Simulation summary

Q: What does GGA-PBEsol give for FePdNi (space group Imm2) (-1% uniaxial strain along [010])?
A: The longest distance from Fe to its first shell of neighbours is 2.817 Å and the mean transverse strain is 0.455 %.

Task: estimate the GGA-PBEsol result for Fe3CoPdNi7 (space group Pmm2) (-0.75% biaxial strain in the (001) plane).
Answer: longest distance from Fe to its first shell of neighbours 2.587 Å and strain normal to the (001) plane 0.887 %